Computed values

* SnSSe (space group No. 10): PBE+D3(BJ) ρ 5.277 g/cm³, mean distance to the closest neighbouring atom 2.638 Å, a 5.931 Å, b 3.756 Å, cell parameter along the c axis 6.491 Å, angle β between the conventional lattice vectors a and c 90.65 deg
* HfSnTe₄ (hafnium tin telluride) (space group No. 115): DFT-PBEsol ρ 7.332 g/cm³, mean distance to the closest neighbouring atom 2.906 Å, a 4.922 Å, cell parameter along the c axis 7.548 Å, average nearest-neighbor distance at the 2-coordinate Te site 2.906 Å